Computed values

formula; space group; system; theory; result
orthorhombic Mo6NbW; Pmmm, #47; uniaxial strain ∥ [100]: +3.6%, transverse dimensions constant; PBE; "mean distance to the nearest neighbour 2.779 Å; shortest distance from W to its first shell of neighbours 2.789 Å; longest distance from W to its first shell of neighbours 2.789 Å"
orthorhombic platinum monogermanide; -; -3.6% biaxial (001) strain at constant perpendicular cell length; PBEsol; "mean distance to the nearest neighbour 2.451 Å; shortest distance from Ge to its first shell of neighbours 2.451 Å; longest distance from Ge to its first shell of neighbours 2.596 Å"
Li3NbO4; Pnma; on the lattice of Li3VO4; r2SCAN; "mean distance to the nearest neighbour 1.854 Å; mean distance from the Nb site to its 4 nearest neighbours 1.846 Å"
Br4CdCu; -; two-dimensional structure; PBE; "mean distance to the nearest neighbour 2.603 Å; height between the outermost atoms 3.016 Å; lattice constant a 3.995 Å; lattice constant b 6.677 Å; mean distance from the Cu site to its 6 nearest neighbours 2.649 Å"
cubic Ga2RhRu; Fm-3m, #225; at the lattice parameters of RuCoGa2; PBEsol; "mean distance to the nearest neighbour 2.532 Å; mean distance from the Rh site to its 8 nearest neighbours 2.532 Å"
Co3Ni2Si10; C2/m; +2% uniaxial strain along [001], other dimensions held; PBEsol; "mean distance to the nearest neighbour 2.304 Å; shortest distance from Si to its first shell of neighbours 2.288 Å; longest distance from Si to its first shell of neighbours 2.690 Å"
cubic palladium monogermanide; P213, #198; at the lattice parameters of CoGe; PBE; "mean distance to the nearest neighbour 2.474 Å; mean distance from the Pd site to its 13 nearest neighbours 2.658 Å"
orthorhombic Al2AsB2N3; Amm2, #38; at the lattice parameters of Al2B2N3P; PBEsol; "mean distance to the nearest neighbour 1.768 Å; mean distance from the As site to its 2 nearest neighbours 1.908 Å"
Ga3SSe2; -; two-dimensional structure, in-plane strain: +1.5%, biaxial; PBE; "mean distance to the nearest neighbour 2.447 Å; height between the outermost atoms 4.882 Å; shortest distance from Se to its first shell of neighbours 2.504 Å; longest distance from Se to its first shell of neighbours 2.520 Å"
Br2CuLi; -; two-dimensional structure, uniaxially strained in-plane by +1%, normal to a shortest lattice vector, remaining dimensions unchanged; PBE; "mean distance to the nearest neighbour 2.522 Å; height between the outermost atoms 2.774 Å; shortest distance from Cu to its first shell of neighbours 2.522 Å; longest distance from Cu to its first shell of neighbours 2.526 Å"
Se2Te2VZr; -; two-dimensional structure; PBEsol; "mean distance to the nearest neighbour 2.604 Å; height between the outermost atoms 3.439 Å; lattice constant a 3.624 Å; lattice constant b 6.280 Å; mean distance from the V site to its 6 nearest neighbours 2.626 Å"
InGaSe2; -; sheet, +2% uniaxial strain along a shortest lattice vector; PBEsol; "mean distance to the nearest neighbour 2.552 Å; height between the outermost atoms 5.066 Å; shortest distance from Ga to its first shell of neighbours 2.495 Å; longest distance from Ga to its first shell of neighbours 2.607 Å; transverse strain in the plane -0.529 %"
orthorhombic HgMgTe3Zn; Imm2, #44; uniaxial strain ∥ [010]: +2%, transverse dimensions constant; PBEsol; "mean distance to the nearest neighbour 2.736 Å; shortest distance from Zn to its first shell of neighbours 2.661 Å; longest distance from Zn to its first shell of neighbours 2.686 Å"
trigonal CuInPd; P3m1, #156; at the lattice parameters of NiCuIn; LDA; "mean distance to the nearest neighbour 2.528 Å; mean distance from the Pd site to its 14 nearest neighbours 2.768 Å"
La2PbSnO6; R-3; +2.4% uniaxial strain along [11-20], other dimensions held; PBE; "mean distance to the nearest neighbour 2.218 Å; shortest distance from La to its first shell of neighbours 2.370 Å; longest distance from La to its first shell of neighbours 2.609 Å"
orthorhombic Cl2Cr2OTe; Pmm2, #25; at the lattice parameters of Cr2OTeBr2; rev-vdW-DF2; "mean distance to the nearest neighbour 2.259 Å; mean distance from the Cl site to its 2 nearest neighbours 2.361 Å"